According to r²SCAN, a Ga atom (neighbours O at 1.79, 1.85, 1.88 and 1.92 Å; nearest metal Ga at 3.09 Å; 2.33 Å from the defect) at interstitial H (charge +1; as a hydroxyl; nearest metals Zn at 2.2 Å, Ga at 2.3 Å, In at 2.4 Å, In at 2.6 Å and Zn at 2.7 Å) in am-InGaZnO<sub>4</sub> (remark: such values missed their lab check; a learned potential made the glass; the sign means little, as η is near 1) has a NQCC C_Q for Ga-71 of 20.4 MHz and an electric-field-gradient (EFG) asymmetry η of 0.92.